DFT results

## Mg3CdTe4 [P-43m]
optB88-vdW results
mean atomic volume: 34.9 Å^3/atom